Computed values

- the reaction CHCHCCCH2CHC* + O* → CCHCH2CCCHC* + OH* on Ir(111): harmonic transition-state theory on optB88-vdW//rev-vdW-DF2 (remark: the same calculation in rev-vdW-DF2 missed its lab check on barriers; a much lower path may exist) log10 of the forward rate constant in s⁻¹ at 200 °C, per site at unit coverages -4.2, log10 of the forward rate constant in s⁻¹ at 300 °C, per site at unit coverages -1.1, log10 of the forward rate constant in s⁻¹ at 400 °C, per site at unit coverages 1.1, log10 of the site-normalized backward rate constant in s⁻¹ at unit coverages, 300 °C 3.5
- the reaction MoBr4* → MoBr3* + Br* on Mo(110) precovered with 5.3 Br per nm², 1.12 nm² cell: harmonic transition-state theory on rev-vdW-DF2 (remark: this method missed its lab check on clean surfaces' barriers; it may split as it lands; the barrier may be too high, as the path starts above the reactants' lowest state; no saddle, and the path may rise further) lg(k_fwd/s⁻¹) at 200 °C 8.0, lg(k_fwd/s⁻¹) at 300 °C 8.8, lg(k_fwd/s⁻¹) at 400 °C 9.4